Calculated properties

| Compound | Symmetry | System | Method | Lowest zone-center optical phonon frequency (negative if imaginary) [cm⁻¹] | Direction-averaged optical dielectric constant | n∞ (orientational average) | Birefringence (ne − no) |
|---|---|---|---|---|---|---|---|
| AlIrTaLi | F-43m | external pressure of 4 GPa | r2SCAN meta-GGA | 178.8 | 18.42 | 4.292 | 0.000 |